Crystal & Symmetry & Case & Method & Remark & Result \\
\hline
PaOF$_{3}$ & No. 9 & - & r2SCAN+rVV10, harmonic & - & lowest optical phonon frequency ω$_{opt}$(Γ) in r2SCAN (< 0 if imaginary) 114 1/cm; max. phonon frequency at q = 0 (r2SCAN, without NAC) 747 1/cm; lowest wavenumber of the cell-doubling phonons calculated with r2SCAN (negative if imaginary) 60 1/cm; r2SCAN imaginary soft-mode frequency (most negative value, 0 if none) 0 1/cm; highest frequency in the r²SCAN phonon dispersion 817 1/cm; mode-averaged phonon frequency ω$_{avg}$ from the r2SCAN meta-GGA 266 1/cm \\
Rb$_{3}$P & No. 194 & - & r²SCAN & - & V/N 40.5 Å^3/atom \\
RuBe2 & P-62m & no spin & r²SCAN & - & V/N 9.5 Å^3/atom \\
Sr2Ni(SeO3)3 & P-1 & - & r2SCAN+U & - & net spin moment 0.00 μB per atom \\
KPO2F2 & P-4 & - & r²SCAN & - & formation energy per atom -2.65 eV/atom \\
Ni$_{9}$H & No. 164 & - & r²SCAN & - & V/N 9.7 Å^3/atom \\
(010) SiNBr surface & No. 29 & - & r2SCAN+D4 & - & γ$_{surf}$ 0.10 J/m2 \\
UOF2 & Cmcm & - & r2SCAN+rVV10 & the magnetic order is undecided & largest local moment 1.62 μ_B; spontaneous magnetization 0.48 T; magnetic energy difference ΔE = E$_{other}$ − E$_{FM}$ (lowest-energy other order) 1 meV per magnetic atom \\